## bare Cu(111), surface Cu atom (bonded to H and 9 Cu, and to B of the adsorbate; 0.1 Å above the adsorbate-free surface's top heavy atom) beside the adsorbed product of the step B2H6 → H* + B2H5* (B2H6 dissociates at its B-H bond), coverage 1.14 per nm²
PBEsol ΔSCF on r2SCAN+rVV10 geometries results
remark: its lab check passed, but had no case like this; the product may have lower forms
core-level Cu 2p3/2 binding energy (from the Fermi level, calibrated to one measured line): 932.89 eV
core-level Cu 2p3/2 binding-energy shift (relative to the substrate's own line): 0.08 eV